{"formula": "Cs2NaMnH6", "sg": "#164", "case": "(11-20) slab, slab thickness = 6.2 Å", "xc": "MACE-MPA-0 (machine-learned potential)", "surface energy [J/m2]": 0.2}